First-principles data

Os4Sb4Te3S (P1)
functional: DFT-HSE06
remark: doubtful: two programs disagree under PBEsol
formation energy: -0.3 eV per atom

monoclinic PbCdSn2S4 (#12)
functional: DFT-PBEsol
formation energy: -0.5 eV per atom